At the harmonic transition-state theory on RPBE//rev-vdW-DF2 level, the reaction Me-amd* → CH3NC(CH3)NCH2* + H* on Ru(10-15) precovered with 3.0 O per nm² (1.35 nm² cell, Me-amd: N,N'-dimethylacetamidinate) shows a log10 of the forward rate coefficient in s⁻¹ at 200 °C of 7.3, a log10 of the forward rate coefficient in s⁻¹ at 300 °C of 8.1, a log10 of the forward rate coefficient in s⁻¹ at 400 °C of 8.7 and a log10 of the reverse reaction rate per site in s⁻¹ at unit coverages and 300 °C of 13.1.

At the harmonic transition-state theory on r2SCAN+rVV10//rev-vdW-DF2 level, the reaction CF2C(O)CC(CF3)O* → CF3C(O)CC(CF)O* + F* on Rh(100) (remark: the same calculation in rev-vdW-DF2 missed its lab check on barriers) shows a log10 of the forward rate coefficient in s⁻¹ at 200 °C of 7.2, a log10 of the forward rate coefficient in s⁻¹ at 300 °C of 8.3, a log10 of the forward rate coefficient in s⁻¹ at 400 °C of 9.0 and a log10 of the reverse reaction rate per site in s⁻¹ at unit coverages and 300 °C of 0.6.

At the harmonic transition-state theory on optB88-vdW//rev-vdW-DF2 level, Cl transfer from Al(CH3CH(CH2)CH3)Cl* to the Al-terminated D023-ZrAl3(110) surface, forming Al(CH3CH(CH2)CH3)* + Cl* (remark: the same calculation in rev-vdW-DF2 missed its lab check on barriers) shows a log10 of the forward rate coefficient in s⁻¹ at 200 °C of 11.2, a log10 of the forward rate coefficient in s⁻¹ at 300 °C of 11.4, a log10 of the forward rate coefficient in s⁻¹ at 400 °C of 11.6 and a log10 of the reverse reaction rate per site in s⁻¹ at unit coverages and 300 °C of 12.0.

According to harmonic transition-state theory on r2SCAN+rVV10//rev-vdW-DF2, the reaction [CH3][N]1[Si]2[N]([CH3])[C]12[CH3]* → cyclo[C(CH3)N(CH3)SiN(CH3)]* on Ni/Si-terminated NiSi(010) (axes b < a < c) (remark: the same calculation in rev-vdW-DF2 missed its lab check on barriers; further bonds break past the saddle) has a log10 of the forward rate coefficient in s⁻¹ at 200 °C of 8.7, a log10 of the forward rate coefficient in s⁻¹ at 300 °C of 9.3, a log10 of the forward rate coefficient in s⁻¹ at 400 °C of 9.7 and a log10 of the reverse rate coefficient in s⁻¹ at 300 °C of 12.0.

According to harmonic transition-state theory on rev-vdW-DF2, the reaction Co(iPr-amd)2* → Co(CH3CH(CH3)NC(CH2)NCH(CH3)CH3)(iPr-amd)* + H* on Si-terminated CoSi2(111) precovered with 0.7 iPr-amd per nm² (1.49 nm² cell, iPr-amd: N,N'-diisopropylacetamidinate) (remark: this method missed its lab check on clean surfaces' barriers; the barrier may be far too high, as the path may not begin at the reactant's lowest pose; may be too fast, as any rise to the separated fragments isn't counted) has a log10 of the forward rate coefficient in s⁻¹ at 200 °C of 4.2, a log10 of the forward rate coefficient in s⁻¹ at 300 °C of 6.5, a log10 of the forward rate coefficient in s⁻¹ at 400 °C of 8.2 and a log10 of the probability of reaction per impinging gas molecule at 300 °C, provided the layer does not block it of -5.0.

At the harmonic transition-state theory on RPBE//rev-vdW-DF2 level, the dissociation step *Mo(C6H6)(CO)3 → *Mo(C6H6)(CO)2 + *CO on H/Mo(110) with 11.4 H atoms per nm² already on the surface (1.75 nm² cell) (remark: the barrier may be too high, as the path starts above the reactants' lowest state; only an estimate, as no saddle converged; may be too fast, as any rise to the separated fragments isn't counted) shows a log10 of the forward rate coefficient in s⁻¹ at 200 °C of 3.9, a log10 of the forward rate coefficient in s⁻¹ at 300 °C of 5.5, a log10 of the forward rate coefficient in s⁻¹ at 400 °C of 6.6 and a log10 of the probability of reaction per impinging gas molecule at 300 °C, provided the layer does not block it of -0.2.

At the harmonic transition-state theory on optB88-vdW//rev-vdW-DF2 level, the reaction Ir(EtCp)(chd)* → Ir(cyclo[CH2CHCHCHCHCH])(EtCp)* + H* on Ir(211) precovered with 7.7 O per nm² (1.82 nm² cell, chd: 1,3-cyclohexadiene) (remark: the same calculation in rev-vdW-DF2 missed its lab check on clean surfaces' barriers; an adsorbate's ring lies on the surface, and has nearly left its metal; a lower path may have been missed; may be too fast, as any rise to the separated fragments isn't counted) shows a log10 of the forward rate coefficient in s⁻¹ at 200 °C of 11.8, a log10 of the forward rate coefficient in s⁻¹ at 300 °C of 12.0 and a log10 of the forward rate coefficient in s⁻¹ at 400 °C of 12.2.

According to harmonic transition-state theory on rev-vdW-DF2, the reaction Ni(cyclo[CCHCHCHCH])(Cp)* → Ni(Cp)* + cyclo[CCHCHCHCH]* on Al/Ni-terminated NiAl(110) (remark: this method missed its lab check on barriers; an adsorbate's ring lies on the surface, and has nearly left its metal; the saddle has no imaginary mode on a rigid slab) has a log10 of the forward rate coefficient in s⁻¹ at 200 °C of 7.6, a log10 of the forward rate coefficient in s⁻¹ at 300 °C of 8.5 and a log10 of the forward rate coefficient in s⁻¹ at 400 °C of 9.1.

According to harmonic transition-state theory on RPBE//rev-vdW-DF2, the reaction MoF6* + SiH3* → MoF5* + SiH3F* on the Si-terminated Mo5Si3(110) surface (remark: a lower path, on which other bonds change too, may exist; further bonds break past the saddle) has a log10 of the forward rate coefficient in s⁻¹ per surface site at 200 °C, for unit coverages of the reactants of -1.7, a log10 of the forward rate coefficient in s⁻¹ per surface site at 300 °C, for unit coverages of the reactants of 0.9, a log10 of the forward rate coefficient in s⁻¹ per surface site at 400 °C, for unit coverages of the reactants of 2.8 and a log10 of the reverse reaction rate per site in s⁻¹ at unit coverages and 300 °C of -3.8.

At the harmonic transition-state theory on r2SCAN+rVV10//rev-vdW-DF2 level, CH2OH* → CHOH* + H* on Si-terminated HfSi(210) (b < c < a) (remark: the same calculation in rev-vdW-DF2 missed its lab check on barriers) shows a log10 of the forward rate coefficient in s⁻¹ at 200 °C of 5.3, a log10 of the forward rate coefficient in s⁻¹ at 300 °C of 6.7, a log10 of the forward rate coefficient in s⁻¹ at 400 °C of 7.6 and a log10 of the reverse reaction rate per site in s⁻¹ at unit coverages and 300 °C of 5.2.

At the harmonic transition-state theory on optB88-vdW//rev-vdW-DF2 level, the surface reaction CH2CH* → CH2C* + H* over η2-CuAl(001) (Al/Cu termination, b < c < a setting) (remark: the same calculation in rev-vdW-DF2 missed its lab check on barriers) shows a log10 of the forward rate coefficient in s⁻¹ at 200 °C of -1.5, a log10 of the forward rate coefficient in s⁻¹ at 300 °C of 1.2, a log10 of the forward rate coefficient in s⁻¹ at 400 °C of 3.0 and a log10 of the reverse reaction rate per site in s⁻¹ at unit coverages and 300 °C of 4.1.

At the harmonic transition-state theory on optB88-vdW//rev-vdW-DF2 level, the reaction SiBr* + H* → HBr* + Si* on Mo/Si-terminated tetragonal MoSi2(110) (remark: the same calculation in rev-vdW-DF2 missed its lab check on barriers; the path's real top is probably higher; only an estimate, as no saddle converged) shows a log10 of the forward rate coefficient in s⁻¹ per surface site at 200 °C, for unit coverages of the reactants of -0.7, a log10 of the forward rate coefficient in s⁻¹ per surface site at 300 °C, for unit coverages of the reactants of 1.6, a log10 of the forward rate coefficient in s⁻¹ per surface site at 400 °C, for unit coverages of the reactants of 3.2 and a log10 of the reverse reaction rate per site in s⁻¹ at unit coverages and 300 °C of 9.2.

At the harmonic transition-state theory on RPBE//rev-vdW-DF2 level, the surface reaction HfHNCl_ads → HfHCl_ads + N_ads on HfN(100) terminated by both Hf and N atoms shows a log10 of the forward rate coefficient in s⁻¹ at 200 °C of -20.4, a log10 of the forward rate coefficient in s⁻¹ at 300 °C of -14.6, a log10 of the forward rate coefficient in s⁻¹ at 400 °C of -10.5 and a log10 of the reverse reaction rate per site in s⁻¹ at unit coverages and 300 °C of 7.6.

According to harmonic transition-state theory on r2SCAN+rVV10//rev-vdW-DF2, the reaction iPr-amd* → CH3CH(CH3)NC(CH3)NC(CH3)CH3* + H* on Al/Cu-terminated θ-CuAl2(101) (iPr-amd: N,N'-diisopropylacetamidinate) (remark: the same calculation in rev-vdW-DF2 missed its lab check on barriers; the barrier may be too low, as DFT didn't follow the whole path) has a log10 of the forward rate coefficient in s⁻¹ at 200 °C of 0.7, a log10 of the forward rate coefficient in s⁻¹ at 300 °C of 2.8, a log10 of the forward rate coefficient in s⁻¹ at 400 °C of 4.3 and a log10 of the reverse reaction rate per site in s⁻¹ at unit coverages and 300 °C of 3.4.

At the harmonic transition-state theory on r2SCAN+rVV10//rev-vdW-DF2 level, the reaction NiCl* → Ni* + Cl* on Ni-terminated δ-Ni2Si(100) (axes b < a < c) precovered with 15.3 Si per nm² (1.05 nm² cell) (remark: the same calculation in rev-vdW-DF2 missed its lab check on clean surfaces' barriers; a bond is so stretched that an adsorbate may be little more than its pieces; the barrier may be far too high, as the path may not begin at the reactant's lowest pose) shows a log10 of the forward rate coefficient in s⁻¹ at 200 °C of 5.1, a log10 of the forward rate coefficient in s⁻¹ at 300 °C of 6.4 and a log10 of the forward rate coefficient in s⁻¹ at 400 °C of 7.3.

At the harmonic transition-state theory on RPBE//rev-vdW-DF2 level, the surface reaction AlHF2_ads → AlF2_ads + H_ads on RuAl(110), Al/Ru termination shows a log10 of the forward rate coefficient in s⁻¹ at 200 °C of 11.5, a log10 of the forward rate coefficient in s⁻¹ at 300 °C of 11.8, a log10 of the forward rate coefficient in s⁻¹ at 400 °C of 12.1 and a log10 of the reactive sticking coefficient at 300 °C of 0.0.

At the harmonic transition-state theory on optB88-vdW//rev-vdW-DF2 level, the reaction CH3* → CH2* + H* on Si-terminated NbSi2(10-12) precovered with 11.7 Si per nm² (1.53 nm² cell) (remark: the same calculation in rev-vdW-DF2 missed its lab check on clean surfaces' barriers; the layer has a lower arrangement that the search missed) shows a log10 of the forward rate coefficient in s⁻¹ at 200 °C of -4.0, a log10 of the forward rate coefficient in s⁻¹ at 300 °C of -1.0, a log10 of the forward rate coefficient in s⁻¹ at 400 °C of 1.1 and a log10 of the reverse reaction rate per site in s⁻¹ at unit coverages and 300 °C of -1.7.

At the harmonic transition-state theory on optB88-vdW//rev-vdW-DF2 level, the reaction SiH3N(CH3)2* → N(CH3)2* + SiH3* on Co/Si-terminated CoSi(100) precovered with 4.3 PF3 per nm² (1.17 nm² cell) (remark: the same calculation in rev-vdW-DF2 missed its lab check on clean surfaces' barriers; an adsorbed state may be short-lived; only an estimate, as no saddle converged; may be too fast, as any rise to the separated fragments isn't counted) shows a log10 of the forward rate coefficient in s⁻¹ at 200 °C of -12.7, a log10 of the forward rate coefficient in s⁻¹ at 300 °C of -8.6 and a log10 of the forward rate coefficient in s⁻¹ at 400 °C of -5.7.